{"compound": "Sn3S2Se4", "space_group": "P-3m1", "method": "HSE06+D3(BJ)", "theoretical smallest direct gap [eV]": 1.784}